DFT results

We ran PBEsol on CoIr [R-3m] ([0001] axis strained uniaxially by +1.2%) and found that its DOS within ~0.4 eV of EF is 1.232 states/eV per atom, its maximum local spin moment is 1.644 μ_B, its strain energy is 2.599 meV atom⁻¹ and its σ_uniaxial (tensile > 0) is 6.054 GPa.
When Mo2TaTe8W [Pm] (with the lattice vectors of WMo2VTe8) is calculated with rev-vdW-DF2, the DOS within ~0.4 eV of EF is 0.366 states/eV per atom.
We ran PBE+D3(BJ) on Re3S6TaTe2 [P-6m2] and found that its DOS within ~0.4 eV of EF is 0.661 states/eV per atom, its spin polarization near the Fermi level is 7.66 % and its maximum local spin moment is 0.365 μ_B.
We ran r²SCAN on Au2Ba3 [R-3] (1 GPa) and found that its DOS within ~0.4 eV of EF is 0.841 states/eV per atom.
When CsO9W3 [P6/mmm] ([0001] axis strained uniaxially by +1%) is calculated with PBE, the DOS within ~0.4 eV of EF is 0.122 states/eV per atom.
When As2ScB3N6 [P3m1] (at 8 GPa) is calculated with GFN1-xTB (tight binding), the DOS within ~0.4 eV of EF is 0.412 states/eV per atom.
We ran rev-vdW-DF2 on AuBa2Br8Ga [P4mm] (remark: doubtful) and found that its DOS within ~0.4 eV of EF is 0.163 states/eV per atom.
When Co5Ge2Ni3Si2 [Pmm2] is calculated with r²SCAN (remark: doubtful), the DOS within ~0.4 eV of EF is 0.670 states/eV per atom, the spin polarization near the Fermi level is -7.55 % and the maximum local spin moment is 1.309 μ_B.
We ran PBEsol on ordered Mg7Al0.5Ga0.5 [Amm2] (shear strain of +3% between the [100] and [001] directions) and found that its DOS within ~0.4 eV of EF is 0.388 states/eV per atom and its shear stress component is 0.375 GPa.
We ran r²SCAN on AlB3N4 [P-6m2] (6 GPa) and found that its DOS within ~0.4 eV of EF is 0.156 states/eV per atom.
We ran PBE on Cr2HfN4W [P3m1] (remark: doubtful) and found that its DOS within ~0.4 eV of EF is 0.535 states/eV per atom.
When Hf3N7Ti4 [R-3m] (16 GPa) is calculated with LDA, the DOS within ~0.4 eV of EF is 0.354 states/eV per atom.
When C6Hf5Nb [C2/m] (+2% biaxial strain parallel to (001)) is calculated with PBE, the DOS within ~0.4 eV of EF is 0.191 states/eV per atom, the strain energy is 16.29 meV atom⁻¹ and the average in-plane stress (σxx + σyy)/2 (tensile > 0) is 10.35 GPa.
When Nb2S7SeW2 [P3m1] is calculated with GFN1-xTB (tight binding), the DOS within ~0.4 eV of EF is 0.532 states/eV per atom.
When B2Rh6Sn5 [P-62m] ([11-20] axis strained uniaxially by +1.6%) is calculated with PBEsol, the DOS within ~0.4 eV of EF is 0.308 states/eV per atom, the strain energy is 2.397 meV atom⁻¹ and the σ_uniaxial (tensile > 0) is 3.136 GPa.
When CoNiRu [P3m1] is calculated with PBEsol (remark: doubtful), the DOS within ~0.4 eV of EF is 1.321 states/eV per atom and the maximum local spin moment is 1.630 μ_B.
We ran r²SCAN on Cr3Mo3N8Nb2 [Pm] (remark: not the ground state) and found that its DOS within ~0.4 eV of EF is 0.270 states/eV per atom, its spin polarization near the Fermi level is -6.20 % and its maximum local spin moment is 2.352 μ_B.
When ReS8Ti3 [Pmm2] (with the lattice vectors of Mo3ReS8) is calculated with PBE+D3(BJ), the DOS within ~0.4 eV of EF is 0.347 states/eV per atom.
When CrNb3S6 [P6322] (+1.5% biaxial strain in the (10-10) plane) is calculated with PBE, the DOS within ~0.4 eV of EF is 0.236 states/eV per atom, the spin polarization near the Fermi level is 71.55 % and the maximum local spin moment is 2.927 μ_B.
When Zr4S3Se5 [P3m1] is calculated with PBE+D3(BJ) (remark: doubtful), the DOS within ~0.4 eV of EF is 0.268 states/eV per atom.
We ran PBE on NbRu3O8 [Cmmm] (-1.5% uniaxial strain along [100]) and found that its DOS within ~0.4 eV of EF is 0.569 states/eV per atom, its strain energy is 2.164 meV atom⁻¹ and its σ_uniaxial (tensile > 0) is -2.881 GPa.
When Ba3Ag2 [R-3] (+2% uniaxial strain along [11-20]) is calculated with PBEsol, the DOS within ~0.4 eV of EF is 0.908 states/eV per atom, the strain energy is 0.820 meV atom⁻¹ and the σ_uniaxial (tensile > 0) is 0.377 GPa.
We ran PBE on Ag5Bi3Sb4 [Pmm2] and found that its DOS within ~0.4 eV of EF is 0.404 states/eV per atom.
We ran PW91 on Ta3Co8Al [R3m] and found that its DOS within ~0.4 eV of EF is 1.355 states/eV per atom.
When ordered Ta0.125Nb0.875N [P2/m] is calculated with PBE, the DOS within ~0.4 eV of EF is 0.432 states/eV per atom.
We ran PBE on Nb2Si8TaZr [C222] (+2.4% biaxial strain parallel to (001)) and found that its DOS within ~0.4 eV of EF is 0.331 states/eV per atom, its strain energy is 21.81 meV atom⁻¹ and its average in-plane stress (σxx + σyy)/2 (tensile > 0) is 9.230 GPa.
We ran PBEsol on N3NbTaZr [Amm2] and found that its DOS within ~0.4 eV of EF is 0.322 states/eV per atom.
We ran PBE on MnFe2CoNi8 [Pmm2] and found that its DOS within ~0.4 eV of EF is 0.844 states/eV per atom, its spin polarization near the Fermi level is -37.92 % and its maximum local spin moment is 3.285 μ_B.
We ran r²SCAN on Ca2Hg2CSe [P-6] and found that its DOS within ~0.4 eV of EF is 0.260 states/eV per atom.
When MoNbSe8W2 [P-6m2] (-3% biaxial strain parallel to (0001)) is calculated with PBE+D3(BJ) (remark: doubtful), the DOS within ~0.4 eV of EF is 0.253 states/eV per atom.
When C2NbSi [P3m1] is calculated with r²SCAN, the DOS within ~0.4 eV of EF is 0.337 states/eV per atom.
We ran PBEsol on N6Nb4TaV [P4/mmm] (10 GPa) and found that its DOS within ~0.4 eV of EF is 0.501 states/eV per atom, its spin polarization near the Fermi level is 4.47 % and its maximum local spin moment is 0.615 μ_B.